Relaxed structures from a DFT study of W on Bi's site in BiSbTe3 (P2/m)

They can include metastable forms and reference structures, such as a clean host or a free molecule. Learned potentials proposed many of the starting structures, and made any amorphous part.

A periodic cell (Bi9Sb10Te30W, charge -3), relaxed in DD-RSH-CAM:
50
Lattice="-7.5259 8.6777 0.0044 5.0161 4.3389 10.3884 2.5098 8.6777 -10.3928" pbc="T T T"
Sb 1.264 10.854 -8.388
Bi -2.588 13.047 -8.287
Te -3.6 15.489 -6.894
Te 0.115 8.669 -6.713
Te 0.106 12.99 -6.715
Te -1.278 6.493 -3.784
Te -1.162 10.892 -3.782
Te 2.414 8.717 -3.719
Te 2.518 13.022 -3.68
Te -5.115 13.11 -3.686
Te -1.202 15.162 -3.711
Sb 1.23 6.481 -2.052
Bi -2.477 12.99 -2.113
Bi -2.561 8.667 -2.033
Sb 1.308 10.818 -1.995
Bi 5.028 13.012 -2.013
Bi -2.494 17.273 -1.994
Sb -6.309 10.827 -1.871
Sb 1.308 15.157 -1.849
Te -0.01 4.319 -0.084
Te 3.745 6.537 -0.047
Te -0.038 8.719 -0.006
Te 3.758 10.832 0.005
Te -0.006 13.03 -0.01
Te 3.759 15.191 -0.017
Te 0.012 17.347 -0.034
Te -3.832 6.707 0.107
Te -7.295 8.712 0.122
Te -3.909 10.625 0.187
Sb -1.288 6.469 1.937
W -5.038 8.617 1.867
Sb -1.281 15.175 1.925
Bi 2.462 4.362 2.014
Bi 2.409 8.667 2.017
Sb -1.285 10.869 2.004
Bi 2.476 13.017 2.005
Sb 6.299 10.82 2.082
Te -2.821 8.609 3.325
Te 1.456 1.803 3.394
Te 5.105 8.679 3.655
Te -2.463 13.014 3.663
Te 1.183 15.191 3.739
Te 1.138 6.485 3.759
Te 1.157 10.847 3.753
Te 3.767 6.542 6.689
Te -0.18 8.702 6.715
Te -3.659 10.871 6.655
Te -0.122 13.034 6.725
Bi 2.453 8.689 8.348
Sb -1.307 10.846 8.385

A periodic cell (Bi9Sb10Te30W, charge -1, net moment 2 μB), relaxed in DD-RSH-CAM:
50
Lattice="-7.5259 8.6777 0.0044 5.0161 4.3389 10.3884 2.5098 8.6777 -10.3928" pbc="T T T"
Sb 1.315 10.841 -8.411
Bi -2.501 13.049 -8.357
Te -3.649 15.446 -6.919
Te 0.117 8.662 -6.72
Te 0.129 12.995 -6.725
Te -1.195 10.849 -3.751
Te -1.206 6.499 -3.745
Te 2.44 8.696 -3.674
Te 2.469 13.012 -3.667
Te -1.189 15.154 -3.688
Te -5.108 13.047 -3.65
Sb 1.254 6.494 -1.979
Bi -2.499 8.674 -2.042
Sb 1.277 10.812 -1.977
Bi -2.483 13.013 -2.049
Bi 4.997 12.993 -2.028
Bi -2.498 17.339 -1.992
Sb -6.297 10.84 -1.943
Sb 1.262 15.171 -1.885
Te -0.007 4.339 -0.031
Te -0.005 8.686 0.003
Te 3.756 10.844 0.012
Te 0.003 13.009 0.019
Te -3.759 15.178 0.009
Te 3.774 15.18 0.011
Te 0.019 17.335 0.011
Te -3.858 6.665 0.108
Te -7.346 8.68 0.11
Te -3.864 10.682 0.116
W -5.02 8.676 1.772
Bi 2.494 4.327 2.019
Sb -1.277 6.499 1.952
Sb -1.284 10.848 2.012
Sb 6.304 10.875 2.006
Bi 2.482 13.028 2.049
Sb -1.239 15.201 2.002
Bi 2.469 8.671 2.053
Te -2.744 8.65 3.385
Te 1.372 1.923 3.477
Te 1.157 6.49 3.744
Te 5.131 8.682 3.674
Te -2.443 12.992 3.688
Te 1.165 10.826 3.763
Te 1.211 15.217 3.763
Te 3.773 6.521 6.66
Te -0.137 8.682 6.745
Te -3.699 10.831 6.662
Te -0.113 13.036 6.723
Bi 2.496 8.671 8.33
Sb -1.279 10.851 8.4

A periodic cell (Bi9Sb10Te30W, charge -3, net moment 2 μB), relaxed in DD-RSH-CAM:
50
Lattice="-7.5259 8.6777 0.0044 5.0161 4.3389 10.3884 2.5098 8.6777 -10.3928" pbc="T T T"
Sb 1.295 10.879 -8.426
Bi -2.51 13.057 -8.372
Te -3.627 15.462 -6.912
Te 0.106 8.634 -6.735
Te 0.122 12.958 -6.744
Te -1.24 6.514 -3.773
Te 2.44 8.733 -3.66
Te -1.164 10.862 -3.741
Te -1.176 15.145 -3.666
Te -5.122 13.074 -3.633
Te 2.499 13.054 -3.617
Bi -2.495 8.674 -2.061
Sb 1.229 6.468 -1.979
Sb 1.292 10.776 -1.959
Bi -2.466 13.012 -2.033
Bi 5.028 12.976 -2.014
Bi -2.483 17.326 -1.994
Sb -6.295 10.843 -1.905
Sb 1.305 15.141 -1.829
Te -0.022 4.338 -0.039
Te 3.733 6.494 -0.019
Te -0.019 8.682 0.008
Te 3.772 10.837 0.02
Te -0.009 13.002 0.027
Te 3.808 15.189 0.017
Te 0.009 17.34 0.009
Te -3.855 6.66 0.09
Te -7.326 8.691 0.137
Te -3.866 10.668 0.119
W -4.997 8.66 1.77
Sb -1.284 6.531 1.942
Bi 2.481 4.309 2.012
Bi 2.456 8.678 2.036
Sb -1.277 10.872 1.986
Sb 6.306 10.894 1.998
Bi 2.493 13.041 2.03
Sb -1.256 15.212 1.979
Te -2.765 8.622 3.388
Te 1.402 1.883 3.458
Te 1.137 6.477 3.735
Te 5.119 8.664 3.652
Te 1.15 10.823 3.748
Te -2.452 12.985 3.667
Te 1.207 15.213 3.741
Te 3.776 6.526 6.669
Te -3.698 10.819 6.665
Te -0.122 13.061 6.739
Te -0.161 8.708 6.777
Bi 2.481 8.67 8.307
Sb -1.271 10.863 8.427
